compound & symmetry & case & method & remark & result & experiment \\
\hline
LuRbTe₂ & P6₃/mmc & - & PET-MAD-S 1.6 (machine-learned potential) & without LO-TO splitting & top zone-centre optical mode 150 cm^-1 & - \\
SnCaNa₂STe₃ & Cm & +2% equibiaxial strain in (100) & TASK & - & calculated VBM–CBM gap 1.99 eV & - \\
CaAuF5 & P-1 & - & r2SCAN & - & lowest zone-center optical phonon frequency (negative if imaginary) 62.33 cm^-1; average high-frequency dielectric constant 2.269; polarization-averaged long-wavelength refractive index 1.506 & - \\
fluorite-type CoSi₂ & - & -3% strain applied along the [111] axis & r2SCAN & - & electron-phonon resistivity at 300 K 9.1 micro-ohm cm & unstrained CoSi2 (fluorite, Fm-3m): resistivity = 15 μΩ cm (298 K, approximate) \\
ordered Sc₀.₅Ga₀.₅N & R3̄m & -1% strain applied along the [0001] axis & PET-OMat-S+D3(BJ) (machine-learned potential) & - & isotropic average of the lattice thermal conductivity tensor at 300 K 11.89 W/(m K); phonon thermal conductivity κph in the plane normal to c at 300 K 12.50 W/(m K); c-axis lattice thermal conductivity at 300 K 10.66 W/(m K); mean phonon thermal conductivity κph at 300 K, excluding phonon-isotope scattering 11.96 W/(m K) & - \\
Hg₃Cd₃Se₅Te & P3m1 & -1.5% biaxial (101̄0) strain at constant perpendicular cell length & N12 & - & strain energy Es 5.038 meV atom⁻¹; direction-averaged in-plane stress σip (positive for tension) -1.642 GPa & - \\
Sn3Ge3Se2Te4 & Cm & at 3 GPa & r2SCAN+rVV10 & - & average volume per atom 26.3 Å³ per atom & - \\
AuPdTi & I4mm & -1.5% biaxial (110) strain at constant perpendicular cell length & r2SCAN & - & density of states N(E) averaged over approximately EF ± 0.2 eV 0.448 states/eV per atom; mean magnitude of the group velocity on the Fermi surface 4.147 10⁵ m/s; strain energy Es 10.31 meV atom⁻¹; direction-averaged in-plane stress σip (positive for tension) -7.247 GPa & - \\
V₃C₄ & Immm & - & r2SCAN & - & crystal density 5.949 g/cm3; avg. NN distance rNN 1.830 angstrom; cell length a 2.593 angstrom; b 3.623 angstrom; lattice parameter c 11.94 angstrom; mean first-shell distance ⟨R⟩ for the C site 1.547 angstrom & - \\
ordered Zr₀.₅Ti₀.₅AgSi₂ & P4mm & - & HSE03 & - & calculated VBM–CBM gap 0.00 eV & - \\
PtCaN & P4/mmm & - & rev-vdW-DF2 & - & average volume per atom 16.4 Å³ per atom & - \\
ordered YAl₀.₅In₀.₅O₃ & Cm & - & N12-SX & - & calculated direct gap Eg,dir 4.643 eV & - \\